DFT results

[BEEF-vdW] A15 V3Co, substitutional Ge on the vanadium site, on 1 of 24 sublattice sites: near-Fermi-level density of states (DOS, window half-width ≈ 0.4 eV) = 1.090 states/eV per atom
[HSE06] tetragonal Fe2Al [I41/amd]: near-Fermi-level density of states (DOS, window half-width ≈ 0.4 eV) = 0.321 states/eV per atom, spin polarization P close to the Fermi level = -22.36 %, largest atomic spin magnetic moment = 2.885 μ_B
[HSE12s] hexagonal NbPtCu [P-6m2]: near-Fermi-level density of states (DOS, window half-width ≈ 0.4 eV) = 0.546 states/eV per atom
[PBEsol] WC-type molybdenum monocarbide, substitutional Al on the Mo site, on 1 of 18 sublattice sites: near-Fermi-level density of states (DOS, window half-width ≈ 0.4 eV) = 0.325 states/eV per atom
[SG4] monoclinic Ru3Pd3Al4Ga2 [C2/m]: near-Fermi-level density of states (DOS, window half-width ≈ 0.4 eV) = 0.243 states/eV per atom
[PBEsol] γ-Nb4N3 [I4/mmm], substitutional P on the N site (site 2 of 2), on 1 of 15 sublattice sites: near-Fermi-level density of states (DOS, window half-width ≈ 0.4 eV) = 0.435 states/eV per atom
[PBEsol] rhombohedral TaNb5Co7 [R3m]: near-Fermi-level density of states (DOS, window half-width ≈ 0.4 eV) = 1.272 states/eV per atom, shear modulus (VRH average) = 110.9 GPa, aggregate Young's modulus Y (VRH) = 288.5 GPa, single-crystal elastic constant C11 = 407.7 GPa, single-crystal elastic constant C12 = 163.1 GPa, single-crystal elastic constant C13 = 149.5 GPa
[r2SCAN+rVV10] tetragonal TiFe2Al [P4/mmm]: near-Fermi-level density of states (DOS, window half-width ≈ 0.4 eV) = 0.640 states/eV per atom, spin polarization P close to the Fermi level = -70.61 %, largest atomic spin magnetic moment = 0.761 μ_B